## InGa₅PAs₅ in Pm, v_Ga⁰ center (site 3 of 5), supercell size: 24 atoms, reference: pure elements
rev-vdW-DF2 results
remark: doubtful: it includes the strain energy of another functional's geometry
defect formation energy: 2.87 eV

## Ra₂ZnBi₂ in C2/c, Znᵢ⁰ center, supercell size: 30 atoms, reference: pure elements
r²SCAN+rVV10+SOC results
remark: doubtful: it includes the strain energy of another functional's geometry
defect formation energy: 1.08 eV

## MgCdSeTe in Cc, v_Cd⁰ center, supercell size: 32 atoms, reference: pure elements
DFT (PBEsol) results
defect formation energy: 2.80 eV

## Si₅C in P4̄m2, v_Si⁰ center (site 2 of 6), 48-atom simulation cell, C-rich chemical potentials
HSE06 hybrid DFT results
remark: doubtful: it includes the strain energy of another functional's geometry
defect formation energy: 3.03 eV

## La₃CrAlS₇ in P6₃, v_S⁰ center (site 2 of 3), supercell size: 24 atoms, reference: pure elements
MACE-MPA-0 (machine-learned potential) results
defect formation energy: 3.35 eV

## CaIrGa3 in I4mm, neutral Ga vacancy (5-fold site), 25-atom cell, from the pure elements
PET-OMAD-S (machine-learned potential) results
defect formation energy: 1.59 eV

## Zr₃Co₂In₃ in P31m, v_Co⁰ center, supercell size: 24 atoms, reference: pure elements
DFT (PBEsol) results
defect formation energy: 1.21 eV

## RbKAuSb in P2₁/m, Au_K⁰ center, supercell size: 32 atoms, reference: pure elements
MS-PBEl results
remark: doubtful: it includes the strain energy of another functional's geometry
defect formation energy: 0.59 eV